Within MS-B86bl, 4Hb-tantalum disulfide (-0.75% biaxial strain parallel to (11-20)) is found to have a density of states within about 0.4 eV of the Fermi level of 0.506 states/eV per atom.
Within HSE06, tetragonal KRb₂S₄W (I-42m) is found to have a density of states within about 0.4 eV of the Fermi level of 0.519 states/eV per atom and a highest zone-centre vibration of the computed cell of 438.7 cm⁻¹.
orthorhombic B₄Co₅NiSc₂ (Cmmm) was studied in PBEsol, where its density of states within about 0.4 eV of the Fermi level equals 0.522 states/eV per atom, its shear modulus (Hill average) equals 144.9 GPa, its Young's modulus (Hill average) equals 361.7 GPa, its highest zone-centre vibration of the computed cell equals 737.2 cm⁻¹, its Poisson's ratio (Hill average) equals 0.248 and its longitudinal speed of sound in a polycrystal equals 8.000 km/s.
orthorhombic As₃Cs₄Mg₂PPb₂ (Fmm2) (at the lattice parameters of Cs₄Mg₂Cd₂As₃P) was studied in PBEsol, where its density of states within about 0.4 eV of the Fermi level equals 0.261 states/eV per atom.
Within optB86b-vdW, Al6BSb7 (R3m) is found to have a density of states within about 0.4 eV of the Fermi level of 0.062 states/eV per atom.
Within PBEsol, tetragonal GeHfV (P4/nmm) is found to have a density of states within about 0.4 eV of the Fermi level of 0.452 states/eV per atom.
Within rSCAN, tetragonal AgCa₂NRh (P4/mmm) is found to have a density of states within about 0.4 eV of the Fermi level of 0.364 states/eV per atom.
Ti3Ta3C4Si2 (P3m1) was studied in MS1, where its density of states within about 0.4 eV of the Fermi level equals 0.341 states/eV per atom.